Simulation summary

PET-OMAD-S (machine-learned potential) predicts that tetragonal CdH10K6Zn in I-42m, no. 121 has a Debye temperature from elastic wave velocities of 295.4 K. HSE predicts that the (010) surface of Ta3MoAs3P in Cm (5.0 Å film) (remark: doubtful: it includes the strain energy of another functional's geometry) has a surface formation energy of 2.55 J/m2. r²SCAN predicts that boron-site phosphorus in rhombohedral BLa2Pd6 in R-3m, no. 166 (1 of 4 replaced) has a unit-cell parameter a of 5.959 angstrom, a cell length c of 15.60 angstrom, a doped-site bond distance d_avg, averaged over the 6 nearest neighbours of 2.437 angstrom and a ΔV/V (per-atom volumes) of 1.650 %. r²SCAN predicts that the neutral silicon vacancy in tetragonal Si2WZr2 in P4/mbm, no. 127 (supercell of 30 atoms) has an avg. 1NN radial relaxation around the defect (+ outward, − inward) of -0.029 angstrom and a maximum host-atom displacement Δr_max of 0.086 angstrom. HSE gives rhombohedral CdHg4Se2Te3 (11-20) in R3m, no. 160 (slab thickness = 6.8 Å) an EA of 4.10 eV. GGA-PBEsol predicts that tetragonal Cu2Pt3 (110) in P4/m, no. 83 (slab thickness = 4.3 Å) has a vacuum work function of 5.14 eV. GGA-PBEsol predicts that tetragonal N5Nb4 (100) in I4/m, no. 87 (slab thickness = 3.4 Å) has a vacuum work function of 2.99 eV. HSE predicts that the neutral phosphorus vacancy (site 1 of 4) in orthorhombic As2Nb3P4Ta3 in Imm2, no. 44 (supercell of 48 atoms) has a D(E) averaged from about 0.4 eV below to about 0.4 eV above E_F of 0.196 states/eV per atom.